We ran harmonic transition-state theory on rev-vdW-DF2 on CC(O)CO(a) → CC(C)O(a) + O(a) on the Mo(111) facet (remark: this method missed its lab check on barriers) and found that its log₁₀ of the forward rate constant k_f (s⁻¹) at 200 °C is 4.9, its log₁₀ of the forward rate constant k_f (s⁻¹) at 300 °C is 6.3, its log₁₀ of the forward rate constant k_f (s⁻¹) at 400 °C is 7.4 and its log10 of the reverse rate constant in s⁻¹ at 300 °C, per site at unit coverages is -1.9. We ran harmonic transition-state theory on rev-vdW-DF2 on the reaction CH3C(CH2)C(CH3)CH2O* → CH3C(CH2)C(CH3)CHO* + H* on Ru(10-15) (remark: this method missed its lab check on barriers) and found that its log₁₀ of the forward rate constant k_f (s⁻¹) at 200 °C is 6.9, its log₁₀ of the forward rate constant k_f (s⁻¹) at 300 °C is 8.0, its log₁₀ of the forward rate constant k_f (s⁻¹) at 400 °C is 8.8 and its log10 of the reverse rate constant in s⁻¹ at 300 °C, per site at unit coverages is -0.1.